DFT results

ordered Ge0.25Sn0.75O in P4mm, pressure: 3 GPa | r²SCAN | theoretical Eg^dir 0.304 eV
Mg2GeSiN4 in Pc | GGA-PBE | theoretical band gap 3.30 eV